Simulation summary

## reactant-complex minimum on the gas-phase potential energy surface for MoCl$_{5}$ + Si(NH$_{2}$)$_{4}$ → Mo(NH$_{2}$)Cl$_{4}$ + SiCl(NH$_{2}$)$_{3}$, doublet; second reactant: a molecular model of an amino group; surface modeled: silicon nitride
PW6B95-D3(BJ)//ωB97X-D3(BJ) results
remark: not checked against measurements
enthalpy at 298 K relative to the separated reactants: -114.6 kJ/mol

## reactant complex of the gas-phase oxidative addition Ru(chd)(CO)2 + SiH2Cl2 → RuH(SiHCl2)(chd)(CO)2, singlet; chd: 1,3-cyclohexadiene
PBE0-D3(BJ)//ωB97X-D3(BJ) results
remark: not checked against measurements
enthalpy at 298 K relative to the separated reactants: -54.0 kJ/mol